Ag<sub>2</sub>Ba<sub>2</sub>Sc<sub>2</sub>SeTe<sub>5</sub> in No. 38; SG4; mixing energy relative to BaScAgSe<sub>3</sub> and BaScAgTe<sub>3</sub> in the Cmcm structure: -0.959 meV/atom